Calculated properties

Task: estimate the PBEsol ΔSCF on r2SCAN+rVV10 geometries result for a surface Si atom (bonded to 6 Ni, and to Si of the adsorbate; 1.4 Å below the adsorbate-free surface's top heavy atom) beside reacted SiH2 (split into SiH (on Ni and Si) and H (on Ni)) on pristine (010) facet of Pnma NiSi (smallest lattice constant b) (0.89 nm⁻² coverage) (remark: its lab check passed, but had no case like this; the thin slab distorts; the surface is metastable, as it has a lower form; other products may be lower).
Answer: core-level Si 2p3/2 binding energy (from the Fermi level, calibrated to one measured line) 99.63 eV and core-level Si 2p3/2 binding-energy shift (relative to the substrate's own line) -0.13 eV

Q: What does r2SCAN ΔSCF on r2SCAN+rVV10 geometries give for a Si atom (bonded to 3 H and N, and to 2 Mo of the surface) of intact adsorbed trisilylamine on bare Mo(110) (coverage 0.89 per nm²) (remark: its lab check passed, but had no case like this; partly dissociated, with a bond stretched by over 18%; at best metastable, as a reacted form is lower)?
A: The core-level Si 2p3/2 binding energy (from the Fermi level, calibrated to one measured line) is 100.46 eV.

Task: estimate the HSE06 ΔSCF on r2SCAN+rVV10 geometries result for a surface Si atom (bonded to 3 O, and to Cl of the adsorbate; 2.3 Å below the adsorbate-free surface's top heavy atom) beside reacted Cl2 (split into CH3Cl (with CH3 from the slab, with no bond to the surface) and Cl (on Si)) on α-cristobalite SiO2(101) with 4.9 Si-CH3 per nm² (coverage 0.61 per nm²) (remark: its lab check passed, but had no case like this; other products may be lower).
Answer: core-level Si 2p3/2 binding energy (from the vacuum level of the adsorbate-free surface, calibrated to one measured line) 107.99 eV and core-level Si 2p3/2 binding-energy shift (relative to the substrate's own line) 0.53 eV

Task: estimate the r2SCAN ΔSCF on r2SCAN+rVV10 geometries result for a Si atom (bonded to 3 N and H) of intact adsorbed SiH(NMe2)3 on p(2×2)-O/Ir(111) (0.25 ML, fcc hollow) (0.98 nm⁻² coverage) (remark: its lab check passed, but had no case like this; at best metastable, as a reacted form is lower).
Answer: core-level Si 2p3/2 binding energy (from the Fermi level, calibrated to one measured line) 100.97 eV

Task: estimate the HSE06 ΔSCF on r2SCAN+rVV10 geometries result for a Si atom (in SiH3; bonded to 3 H, and to Si of the surface) of reacted Si2H6 (split into SiH3 (on Si) and H4OSi (with OH from the slab, with no bond to the surface)) on Si(100)-(2×1) with one OH and one H coadsorbed on each dimer in a non-alternating arrangement along the row (0.85 nm⁻² coverage) (remark: its lab check passed, but had no case like this; other products may be lower).
Answer: core-level Si 2p3/2 binding energy (from the vacuum level of the adsorbate-free surface, calibrated to one measured line) 104.65 eV and core-level Si 2p3/2 binding-energy shift (relative to the substrate's own line) 0.97 eV

Q: What does PBEsol ΔSCF on r2SCAN+rVV10 geometries give for a Si atom (in C3H9Si; bonded to 3 C, and to Co of the surface) of reacted SiHMe3 (split into C3H9Si (on Co) and H (on Co and Si)) on bare CoSi2(111), ending in a Si-Co-Si trilayer (coverage 0.91 per nm²) (remark: its lab check passed, but had no case like this; other products may be lower)?
A: The core-level Si 2p3/2 binding energy (from the Fermi level, calibrated to one measured line) is 99.34 eV and the core-level Si 2p3/2 binding-energy shift (relative to the substrate's own line) is -0.24 eV.

Task: estimate the r2SCAN ΔSCF on r2SCAN+rVV10 geometries result for a Si atom (in C2H6ClSi; bonded to 2 C and Cl, and to N of the surface) of reacted SiMe3Cl (split into C2H6ClSi (on Ga and N) and CH3 (on Ga)) on bare GaN(10-10) (coverage 1.01 per nm²) (remark: its lab check passed, but had no case like this; other products may be lower).
Answer: core-level Si 2p3/2 binding energy (from the vacuum level of the adsorbate-free surface, calibrated to one measured line) 106.74 eV

Q: What does r2SCAN ΔSCF on r2SCAN+rVV10 geometries give for a surface Si atom (bonded to 2 Si and 4 Ti, and to W of the adsorbate; 0.2 Å below the adsorbate-free surface's top heavy atom; one of 2 alike) beside intact adsorbed WF6 on pristine C54 TiSi2(001) (0.64 nm⁻² coverage) (remark: its lab check passed, but had no case like this; the thin slab distorts; the surface is metastable, as it has a lower form; at best metastable, as a reacted form is lower)?
A: The core-level Si 2p3/2 binding energy (from the Fermi level, calibrated to one measured line) is 98.95 eV, the core-level Si 2p3/2 binding-energy shift (relative to the substrate's own line) is -0.02 eV, the initial-state part of the Si 2p3/2 shift (relative to the substrate's own line) is 0.00 eV and the final-state (screening) part of the Si 2p3/2 shift (relative to the substrate's own line) is -0.02 eV.

Task: estimate the HSE06 ΔSCF on r2SCAN+rVV10 geometries result for a surface Si atom (bonded to 3 N, and to N of the adsorbate; 1.4 Å below the adsorbate-free surface's top heavy atom) beside reacted NH (turned into H3N2 (with NH2 from the slab, on Si)) on NH2- and NH-covered beta-phase Si3N4(0001) (6.0 and 6.0 per nm², respectively) (0.67 nm⁻² coverage) (remark: its lab check passed, but had no case like this; other products may be lower).
Answer: core-level Si 2p3/2 binding energy (from the vacuum level of the adsorbate-free surface, calibrated to one measured line) 104.73 eV and core-level Si 2p3/2 binding-energy shift (relative to the substrate's own line) 0.05 eV

Task: estimate the PBEsol ΔSCF on r2SCAN+rVV10 geometries result for a Si atom (in C2H6Si; bonded to 2 C, and to 3 Cu of the surface) of the adsorbed product of the step SiMe3* → SiMe2* + Me* (earlier: SiMe3(NMe2) dissociates at its bond to NMe2) on bare Cu(111) (coverage 1.14 per nm²) (remark: its lab check passed, but had no case like this; the product may have lower forms).
Answer: core-level Si 2p3/2 binding energy (from the Fermi level, calibrated to one measured line) 99.36 eV